monoclinic hafnium oxide, Ca-C pair (Ca_Hf–C_O), in its lowest form at each charge | r2SCAN (remark: the pair may not be bound; the supercell may bias an open shell's anisotropy; not checked against measurements) | formation energy shift per percent of tensile biaxial (001) strain, q = -3, at EF = EV: -347 meV/% | formation energy strain slope, uniaxial tension ∥ [100], q = -3, EF − E_VBM = 0: -200 meV/%
α-Al2O3 (space group R-3c), C on O's site next to Ga on Al's site, in its lowest form at each charge | HSE06 (remark: the supercell may bias an open shell's anisotropy; not checked against measurements) | strain derivative of the formation energy in charge state 0 under tensile biaxial strain in the (001) plane: -173 meV/% | lowest slope of formation energy vs. tensile strain among defect orientations, uniaxial stress along [100], charge 0: -79 meV/% | strain derivative of the defect formation energy for uniaxial stress along [100] (tensile strain positive), charge state 0, maximum over defect orientations: -41 meV/%
rutile SnO2 (space group P42/mnm), Cd on Sn's site, in its lowest form at each charge | r2SCAN (remark: the supercell may bias an open shell's anisotropy; not checked against measurements) | strain derivative of the formation energy in charge state 0 under tensile biaxial strain in the (001) plane: -38 meV/% | strain derivative of the defect formation energy under uniaxial tension along [100], charge state 0: -8 meV/%